Calculated properties

Q: What does GGA-PBEsol give for GaInAsSb [Pmm2] (-1.5% biaxial strain in the (010) plane)?
A: The volume is 27.8 Å3/atom.

Q: What does MACE-MPA-0 (machine-learned potential) give for MnFePtNi [Pmmm] (-1.5% uniaxial strain along [001])?
A: The volume is 13.1 Å3/atom.